At the LDA level, PbSe₂ [No. 140] (+1.5% biaxial strain in the (001) plane) (remark: without LO-TO splitting) shows a maximum zone-center phonon frequency (no LO-TO splitting) of 259 cm^-1.

According to HISS, CuGa2AsSe2 [I-4m2] has a mean atomic volume of 22.0 Å³ per atom.